Simulation summary

tetragonal Ni₃IrCa₂P₄ (space group P4̄m2), under 16 GPa by DFT-HSE06 → calculated E_g 0.00 eV
beta-SnS (space group Cmcm), +1.6% uniaxial strain along [010], other dimensions held by rev-vdW-DF2 → 50th-percentile optical transition energy 2.519 eV, strain energy 0.864 meV/atom, uniaxial stress σ (positive in tension) 0.810 GPa
AgNi3Al4 (space group P4/mmm) by DFT-HSE06 → density of states within about 0.2 eV of the Fermi energy 0.231 states/eV per atom
monoclinic Zr₂HfS₃Te₃ (space group Cm), under 3 GPa by TM → density of states within about 0.2 eV of the Fermi energy 0.178 states/eV per atom